According to HSE06, the P–H complex (P(Si)–H(i)) in HfSiO4 (I4_1/amd) (most stable configuration of each charge state) (remark: not checked against measurements) has a V_rel (q = 0) of 0.0 Å3, a slope of the defect formation energy versus biaxial strain in the (001) plane (tensile positive) for charge state 0 of 14 meV/%, a dE_f/dε for uniaxial stress ∥ [100] (ε > 0 in tension, q = 0, min. over orientations) of -4 meV/% and a strain derivative of the defect formation energy for uniaxial stress along [100] (tensile strain positive), charge state 0, maximum over defect orientations of 17 meV/%.

According to HSE06, Mg on Si's site in 4H-SiC (P63mc) (in its lowest form at each charge) (remark: not checked against measurements) has a relaxation volume in charge state -1 with the Fermi level at the valence band maximum of 7.8 Å3, an Ω_rel for q = -1 with EF at the conduction-band minimum of 7.4 Å3, a change in formation energy per unit tensile biaxial strain in the (001) plane for charge state -1 with the Fermi level at the valence band maximum of -161 meV/%, a strain derivative of the defect formation energy for uniaxial stress along [100] (tensile strain positive), charge state -1, EF at the VBM, minimum over defect orientations of -98 meV/% and a strain coefficient of the formation energy (tension positive) for uniaxial loading along [100] with free lateral relaxation, most positive over orientations, charge -1, Fermi level at EV of -47 meV/%.

According to HSE06, Zr incorporated on the Ga sublattice in wurtzite GaN (P6_3mc) (most stable configuration of each charge state) (remark: not checked against measurements) has a relaxation volume in charge state +1 with the Fermi level at the valence band maximum of 7.8 Å3, an Ω_rel for q = +1 with EF at the conduction-band minimum of 13.9 Å3, a change in formation energy per unit tensile biaxial strain in the (001) plane for charge state +1 with the Fermi level at the valence band maximum of -208 meV/% and a strain derivative of the defect formation energy under uniaxial tension along [100], charge state +1, Fermi level at the VBM of -71 meV/%.

According to DD-r2SCAN, Ge incorporated on the Al sublattice in 2H-AlN (most stable configuration of each charge state) (remark: not checked against measurements) has a relaxation volume in charge state +1 with the Fermi level at the valence band maximum of 0.4 Å3, an Ω_rel for q = +1 with EF at the conduction-band minimum of 7.5 Å3, a change in formation energy per unit tensile biaxial strain in the (001) plane for charge state +1 with the Fermi level at the valence band maximum of 107 meV/% and a strain derivative of the defect formation energy under uniaxial tension along [100], charge state +1, Fermi level at the VBM of 38 meV/%.

At the HSE06 level, the Al–H complex (Al(Hf)–H(i)) in ferroelectric orthorhombic HfO2 (most stable configuration of each charge state) (remark: not checked against measurements) shows a relaxation volume in charge state -2 with the Fermi level at the valence band maximum of 1.8 Å3, an Ω_rel for q = -2 with EF at the conduction-band minimum of -1.0 Å3, a change in formation energy per unit tensile biaxial strain in the (001) plane for charge state -2 with the Fermi level at the valence band maximum of 27 meV/% and a strain derivative of the defect formation energy under uniaxial tension along [100], charge state -2, Fermi level at the VBM of -1 meV/%.

At the r2SCAN level, a native Si interstitial in diamond cubic Si (Fd-3m) (most stable configuration of each charge state) shows a relaxation volume in charge state -1 with the Fermi level at the valence band maximum of 10.6 Å3, an Ω_rel for q = -1 with EF at the conduction-band minimum of 13.5 Å3, a lowest (most negative or least positive) strain derivative of the formation energy among defect orientations, (001) biaxial tension, charge state -1, Fermi level at the valence band maximum of -96 meV/%, a largest (most positive) strain derivative of the formation energy among defect orientations, (001) biaxial tension, charge state -1, Fermi level at the valence band maximum of -53 meV/%, a strain derivative of the defect formation energy for uniaxial stress along [110] (tensile strain positive), charge state -1, EF at the VBM, minimum over defect orientations of -85 meV/% and a strain coefficient of the formation energy (tension positive) for uniaxial loading along [110] with free lateral relaxation, most positive over orientations, charge -1, Fermi level at EV of 36 meV/%.

According to r2SCAN, the As–F complex (As(Si)–F(O)) in α-quartz SiO2 (P3_221) (most stable configuration of each charge state) (remark: not checked against measurements) has a V_rel (q = 0) of 26.3 Å3, a slope of the defect formation energy versus biaxial strain in the (001) plane (tensile positive) for charge state 0 of -122 meV/%, a dE_f/dε for uniaxial stress ∥ [100] (ε > 0 in tension, q = 0, min. over orientations) of -74 meV/% and a strain derivative of the defect formation energy for uniaxial stress along [100] (tensile strain positive), charge state 0, maximum over defect orientations of -23 meV/%.

According to r2SCAN (VASP), Nb substituting for Al at the (111) coherent twin boundary in Al (Fm-3m) has a ΔV_rel at a site remote from the fault plane of 2.5 Å3.